First-principles data

crystal	space group	system	theory	remark	result
α-krypton difluoride	-	under an applied pressure of 2 GPa	DD-RSH-CAM	-	calculated band gap 8.39 eV
Zn2Ca2Sr3Ba5	I4mm	I4mm-ordered, unlike-pair fraction 47%	HSE06	doubtful: it includes the strain energy of another functional's geometry	E_f -0.05 eV atom⁻¹
BaLiOH	P4/nmm	-	MACE-MPA-0 (machine-learned potential)	-	mean atomic volume 14.9 Å^3/atom
B2 MnPd	Pm-3m	-2% biaxial strain in the (111) plane	PBEsol+DMFT	not the ground state	largest long-lived d-shell local moment in the paramagnetic state 3.898 Bohr magnetons; largest instantaneous d-electron local moment 3.984 Bohr magnetons
delta-SnAu	-	+2% equibiaxial strain in (0001), other strain components zero	r²SCAN	-	average nearest-neighbour interatomic distance 2.858 Å; distance from gold to the closest atom in its first coordination shell 2.793 Å; maximum first-shell bond length around gold 2.923 Å
Ag3Sr	Pnma	-	HSE06	-	DOS near EF (about ±0.4 eV) 0.344 states/eV per atom; energy per atom referenced to the R-3m structure -26.21 meV/atom
OsAc2LiSe6	Fm-3m	-	PBEsol	-	E_f -1.00 eV atom⁻¹
NiCuBaF6	C2	-	SevenNet-0 (machine-learned potential)	-	mean atomic volume 15.8 Å^3/atom